Simulation summary

## In4Al2B2Sb3As5 [C2]
DFT-HSE06 results
remark: doubtful: it includes the strain energy of another functional's geometry
energy relative to the ordered Amm2 structure: -1.350 meV atom⁻¹

## PbSi3C4 [Amm2], Pm order
GFN1-xTB (tight binding) results
energy relative to the ordered Amm2 structure: 0.006 meV atom⁻¹

## YZr2Ni3Al3 [Imm2]
DFT (LDA) results
remark: doubtful: it includes the strain energy of another functional's geometry
energy relative to the ordered Amm2 structure: 1.220 meV atom⁻¹

## BaSrZr2O6 [Fm-3m]
DFT-PBEsol results
energy relative to the ordered Amm2 structure: 3.164 meV atom⁻¹

## MgCdZn2O4 [C2], C2 order
PBE0 results
remark: doubtful: it includes the strain energy of another functional's geometry
energy relative to the ordered Amm2 structure: -14.77 meV atom⁻¹

## KLaTi2O6 [Fm-3m]
DFT-PBE results
energy relative to the ordered Amm2 structure: 56.87 meV atom⁻¹